DFT results

1. (001)-oriented Sc2ZrN3 surface (Immm, #71), 19.1 Å film: SevenNet-l3i5 (machine-learned potential) surface energy 1.97 J/m²
2. (110)-oriented CrMnIrSi surface (F-43m, #216), 4.1 Å film: SevenNet-0 (machine-learned potential) surface energy 1.51 J/m²
3. Sc5PdGa4 (P4/mmm), (110) surface, 9.4 Å film: HSE06 (remark: doubtful: it includes the strain energy of another functional's geometry) surface energy 1.28 J/m²
4. (100)-oriented CaAl2Se4 surface (I422, #97), 3.7 Å film: SCAN (remark: doubtful: it includes the strain energy of another functional's geometry) surface energy 0.23 J/m²
5. (11-20)-oriented Hf2ZrNbN3 surface (R3m, #160), 7.9 Å film: LDA (remark: doubtful: it includes the strain energy of another functional's geometry) surface energy 2.74 J/m²
6. weissbergite (TlSbS2) (P-1, #2), (001) surface, 11.2 Å film: PBEsol surface energy 0.19 J/m²
7. (100)-oriented BaPtGa surface (P4/nmm, #129), 4.6 Å film: HSE12s (remark: doubtful: it includes the strain energy of another functional's geometry) surface energy 0.50 J/m²
8. (010)-oriented Pt4Pd3 surface (Immm, #71), 9.8 Å film: HISS (remark: doubtful: it includes the strain energy of another functional's geometry) surface energy 1.82 J/m²
9. (111)-oriented EuPd3 surface (Pm-3m, #221), 9.5 Å film: PBEsol surface energy 1.26 J/m²
10. (10-10)-oriented Au2Cu surface (P-62m, #189), 19.5 Å film: r2SCAN surface energy 1.12 J/m²
11. (100)-oriented Sn2Ge3SeTe4 surface (Imm2, #44), 8.4 Å film: LDA (remark: doubtful: it includes the strain energy of another functional's geometry) surface energy 0.37 J/m²
12. (110)-oriented Ag4Sn surface (I4/m, #87), 4.6 Å film: HISS (remark: doubtful: it includes the strain energy of another functional's geometry) surface energy 0.96 J/m²